Simulation summary

Task: estimate the r2SCAN on HSE06 geometries result for a La_{Al}-O_{i} pair in α-aluminum(III) oxide (R-3c, No. 167) (charge +1, spin 1/2, about C1 symmetry, nucleus: O with 4 Al at 1.82 to 1.99 Å, 2.96 Å from the atom with the most spin) (remark: in a test radical the isotropic part was over 25% off the all-electron value).
Answer: isotropic hyperfine parameter a for ¹⁷O -3.40 MHz and ¹⁷O anisotropic hfi parameter (A∥ − a)/2 -2.45 MHz

Task: estimate the r2SCAN on HSE06 geometries result for a Cl_{O}-O_{i} pair in monoclinic zirconium(IV) oxide (charge -2, spin 1/2, on the O site with 3 Zr at a mean 2.09 Å, about C1 symmetry, nucleus: O with 4 Zr at 2.13 to 2.23 Å, 2.16 Å from the atom with the most spin) (remark: in a test radical the isotropic part was over 25% off the all-electron value).
Answer: isotropic hyperfine parameter a for ¹⁷O -1.14 MHz and ¹⁷O anisotropic hfi parameter (A∥ − a)/2 -2.73 MHz

Q: What does PBEsol on HSE06 geometries give for a Ba_{Hf}-S_{O} pair in monoclinic hafnium(IV) oxide (charge -1, spin 1/2, on the O site with 3 Hf at a mean 2.08 Å, about C1 symmetry, nucleus: O with 3 Hf at 2.06 to 2.25 Å and 1 S at 2.31 Å, 2.31 Å from the atom with the most spin) (remark: this charge is never the stable one)?
A: The isotropic hyperfine parameter a for ¹⁷O is -42.2 MHz, the ¹⁷O anisotropic hfi parameter (A∥ − a)/2 is -43.3 MHz, the ¹⁷O CQ is -2.85 MHz and the spin density integrated over the atom's Voronoi cell is 0.270 electrons.

Q: What does HSE06 hybrid DFT give for a Fe_{Ga}-S_{O} pair in monoclinic gallium sesquioxide (charge +2, spin 5/2, on the O site with 3 Ga at a mean 1.91 Å and the Ga site with 6 O at a mean 2.00 Å, about C1 symmetry, nucleus: O with 3 Ga at 1.89 to 2.07 Å and 1 Fe at 2.10 Å, 2.1 Å from the atom with the most spin)?
A: The isotropic hyperfine parameter a for ¹⁷O is -9.15 MHz, the ¹⁷O anisotropic hfi parameter (A∥ − a)/2 is -2.29 MHz, the ¹⁷O CQ is -2.24 MHz, the electric field gradient asymmetry parameter is 0.53, the spin density integrated over the atom's Voronoi cell is 0.074 electrons and the local s-channel spin population (PAW-sphere projection) is 0.005 electrons.

Q: What does HSE06 hybrid DFT give for Mg on Hf's site next to W on Hf's site in HfZrO4 (Pc) (polar orthorhombic phase, Hf and Zr in alternate (001) planes, charge +1, spin 1/2, about C1 symmetry, nucleus: O with 2 Hf at 2.02 to 2.20 Å and 1 Zr at 2.16 Å, 2.64 Å from the atom with the most spin)?
A: The isotropic hyperfine parameter a for ¹⁷O is -10.2 MHz, the ¹⁷O anisotropic hfi parameter (A∥ − a)/2 is -9.55 MHz, the ¹⁷O CQ is 1.79 MHz, the electric field gradient asymmetry parameter is 0.66, the spin density integrated over the atom's Voronoi cell is 0.053 electrons and the local s-channel spin population (PAW-sphere projection) is 0.002 electrons.

Task: estimate the HSE06 hybrid DFT result for a H_{i}-H_{i} pair in zircon (ZrSiO4) (charge -1, spin 1/2, about C1 symmetry, nucleus: O with 1 Si at 1.61 Å and 2 Zr at 2.18 to 2.19 Å, 2.19 Å from the atom with the most spin) (remark: this charge is never the stable one).
Answer: isotropic hyperfine parameter a for ¹⁷O 4.60 MHz, ¹⁷O anisotropic hfi parameter (A∥ − a)/2 -1.55 MHz, ¹⁷O CQ -2.80 MHz, electric field gradient asymmetry parameter 0.89, spin density integrated over the atom's Voronoi cell 0.031 electrons and local s-channel spin population (PAW-sphere projection) -0.001 electrons

Q: What does HSE06 hybrid DFT give for the Tc_{Ti} defect in rutile titanium(IV) oxide (P42/mnm, No. 136) (charge +1, spin 1, about C2 symmetry, nucleus: O with 2 Ti at 1.95 to 1.96 Å and 1 Tc at 1.99 Å, 1.99 Å from the atom with the most spin, mean of 2 alike)?
A: The isotropic hyperfine parameter a for ¹⁷O is -1.37 MHz, the ¹⁷O anisotropic hfi parameter (A∥ − a)/2 is 3.79 MHz, the spin density integrated over the atom's Voronoi cell is 0.089 electrons, the local s-channel spin population (PAW-sphere projection) is 0.001 electrons and the p-orbital spin population in the atom's PAW sphere is 0.053 electrons.

Q: What does r2SCAN on HSE06 geometries give for Ag on Zn's site next to a vacancy of Zn in wurtzite ZnO (P63mc) (charge -2, spin 1/2, about Cs symmetry, nucleus: O with 3 Zn at 1.93 to 1.94 Å and 1 Ag at 2.39 Å, 2.39 Å from the atom with the most spin, mean of 2 alike) (remark: in a test radical the isotropic part was over 25% off the all-electron value)?
A: The isotropic hyperfine parameter a for ¹⁷O is -31.8 MHz and the ¹⁷O anisotropic hfi parameter (A∥ − a)/2 is -12.6 MHz.

Q: What does PBEsol on HSE06 geometries give for Co on Si's site in Si2N2O (Cmc21) (charge -2, spin 3/2, about C1 symmetry, nucleus: O with 1 Si at 1.56 Å and 1 Co at 1.87 Å, 1.87 Å from the atom with the most spin)?
A: The isotropic hyperfine parameter a for ¹⁷O is -14.5 MHz, the ¹⁷O anisotropic hfi parameter (A∥ − a)/2 is -2.59 MHz, the ¹⁷O CQ is -2.36 MHz and the spin density integrated over the atom's Voronoi cell is 0.120 electrons.

Task: estimate the HSE06 hybrid DFT result for a Hf_{Si}-Hf_{Si} pair in quartz (silicon(IV) oxide) (P3221, No. 154) (charge -1, spin 1/2, about C1 symmetry, nucleus: O with 1 Si at 1.59 Å and 1 Hf at 1.96 Å, 4.62 Å from the atom with the most spin).
Answer: isotropic hyperfine parameter a for ¹⁷O -22.7 MHz, ¹⁷O anisotropic hfi parameter (A∥ − a)/2 -3.21 MHz, ¹⁷O CQ -2.85 MHz, electric field gradient asymmetry parameter 0.18, spin density integrated over the atom's Voronoi cell 0.021 electrons and local s-channel spin population (PAW-sphere projection) 0.002 electrons

Q: What does PBEsol on HSE06 geometries give for a Ge_{La}-O_{i} pair in hexagonal lanthanum sesquioxide (charge +2, spin 1/2, about C1 symmetry, nucleus: O with 1 Ge at 1.77 Å and 3 La at 2.64 to 2.65 Å, 2.71 Å from the atom with the most spin)?
A: The isotropic hyperfine parameter a for ¹⁷O is -3.12 MHz, the ¹⁷O anisotropic hfi parameter (A∥ − a)/2 is -5.11 MHz, the ¹⁷O CQ is -5.66 MHz and the spin density integrated over the atom's Voronoi cell is 0.031 electrons.

Q: What does PBEsol on HSE06 geometries give for the Se_{O} defect in cubic diindium trioxide (charge +1, spin 1/2, about C1 symmetry, nucleus: O with 4 In at 2.17 to 2.26 Å, 3.31 Å from the atom with the most spin) (remark: this charge is never the stable one)?
A: The isotropic hyperfine parameter a for ¹⁷O is -14.6 MHz, the ¹⁷O anisotropic hfi parameter (A∥ − a)/2 is -6.55 MHz, the ¹⁷O CQ is 2.14 MHz and the spin density integrated over the atom's Voronoi cell is 0.043 electrons.

Task: estimate the HSE06 hybrid DFT result for a N_{O}-Na_{Mg} pair in magnesium monoxide (charge -1, spin 1/2, about C4v symmetry, nucleus: O with 6 Mg at 2.09 to 2.14 Å, 2.94 Å from the atom with the most spin, mean of 4 alike).
Answer: isotropic hyperfine parameter a for ¹⁷O -4.81 MHz, ¹⁷O anisotropic hfi parameter (A∥ − a)/2 -3.08 MHz, ¹⁷O CQ -0.14 MHz, electric field gradient asymmetry parameter 0.21, spin density integrated over the atom's Voronoi cell 0.016 electrons and local s-channel spin population (PAW-sphere projection) 0.001 electrons

Q: What does DD-PBE0 on HSE06 geometries give for the Ru_{Sn} defect in rutile tin(IV) oxide (P42/mnm, No. 136) (charge 0, spin 1, about D2h symmetry, nucleus: O with 3 Sn at 2.06 to 2.07 Å, 4.25 Å from the atom with the most spin, mean of 8 alike)?
A: The isotropic hyperfine parameter a for ¹⁷O is -0.70 MHz, the ¹⁷O anisotropic hfi parameter (A∥ − a)/2 is -0.32 MHz, the ¹⁷O CQ is 6.63 MHz and the spin density integrated over the atom's Voronoi cell is 0.002 electrons.

Q: What does PBEsol on HSE06 geometries give for an Al_{Y}-Ca_{Y} pair in cubic yttrium sesquioxide (charge 0, spin 1/2, on the Y site with 6 O at a mean 2.28 Å and the Y site with 6 O at a mean 2.28 Å, about C1 symmetry, nucleus: O with 2 Y at 2.22 to 2.28 Å and 1 Ca at 2.37 Å, with the most spin) (remark: a lower, rearranged state exists)?
A: The isotropic hyperfine parameter a for ¹⁷O is -21.8 MHz, the ¹⁷O anisotropic hfi parameter (A∥ − a)/2 is -87.9 MHz, the ¹⁷O CQ is -10.3 MHz and the spin density integrated over the atom's Voronoi cell is 0.604 electrons.

Task: estimate the PBEsol on HSE06 geometries result for B on Si's site next to a vacancy of O in HfSiO4 (I41/amd) (charge +2, spin 1/2, about Cs symmetry, nucleus: O with 1 B at 1.34 Å and 2 Hf at 2.19 to 2.31 Å, 2.39 Å from the atom with the most spin, mean of 2 alike).
Answer: isotropic hyperfine parameter a for ¹⁷O -3.54 MHz, ¹⁷O anisotropic hfi parameter (A∥ − a)/2 -14.5 MHz, ¹⁷O CQ -2.30 MHz and spin density integrated over the atom's Voronoi cell 0.089 electrons